ScFeZn [Imma]
functional: r2SCAN meta-GGA
ΔE$_f$: -0.20 eV/atom

Pd$_5$SbAs [P4/mmm]
functional: r2SCAN meta-GGA
B$_0$: 155 GPa